Compound & Symmetry & Method & Remark & ΔH$_{mix}$ relative to CaCuO$_{2}$ (Cmmm) and CaCoO$_{2}$ (Cmmm) [meV/atom] \\
\hline
Ca$_2$CoCuO$_4$ & Cmmm & PBEsol & doubtful: the cell and its end members may not have kept one structure & -3.552 \\